Crystal & Space group & System & Method & Remark & Result \\
\hline
Zr3Ir2AuAl3 & P-62m & (10-10) surface, 12.6 Å film & PBEsol & - & density of states within about 0.2 eV of the Fermi level 0.579 states/eV per atom \\
Hf6Zr2N & Fm-3m & (111) surface, 10.3 Å film & HSE06 & - & density of states within about 0.2 eV of the Fermi level 0.938 states/eV per atom \\
tetragonal RuRh$_{2}$Pt & I$\bar{4}$m2, tetragonal & - & r²SCAN+SOC & - & density of states within about 0.2 eV of the Fermi level 1.161 states/eV per atom; mean Fermi velocity 4.340 10⁵ m/s \\
NbFeGe & Pnma & (100) surface, 12.5 Å film & PBEsol & - & density of states within about 0.2 eV of the Fermi level 0.962 states/eV per atom \\
monoclinic Sr$_{2}$PdAg(010) surface & P2$_{1}$/m, monoclinic & 6.9 Å thick & HISS & - & density of states within about 0.2 eV of the Fermi level 0.579 states/eV per atom \\
Cu3Sn & Pm-3m & - & r²SCAN & - & density of states within about 0.2 eV of the Fermi level 0.264 states/eV per atom; mean Fermi velocity 11.41 10⁵ m/s \\
tetragonal Ti$_{2}$Pt$_{2}$Pd(100) surface & P4/mbm, tetragonal & 14.6 Å thick & LDA & - & density of states within about 0.2 eV of the Fermi level 0.948 states/eV per atom \\
monoclinic SrRhBi(010) surface & P2$_{1}$/m, monoclinic & 4.5 Å thick & r²SCAN & - & density of states within about 0.2 eV of the Fermi level 0.895 states/eV per atom \\
PtPd2Te3Se3 & P3m1 & (11-20) surface, 3.9 Å film & PBEsol & - & density of states within about 0.2 eV of the Fermi level 0.443 states/eV per atom \\
Pd4Te & P-421c & (101) surface, 7.9 Å film & PBEsol & - & density of states within about 0.2 eV of the Fermi level 0.779 states/eV per atom \\
Sc3RhAu2 & P4/mmm & (101) surface, 9.4 Å film & HSE06 & doubtful & density of states within about 0.2 eV of the Fermi level 0.547 states/eV per atom \\
tetragonal NbRhAu & I4mm, tetragonal & - & r²SCAN+D3(BJ) & - & density of states within about 0.2 eV of the Fermi level 0.574 states/eV per atom; mean Fermi velocity 3.878 10⁵ m/s \\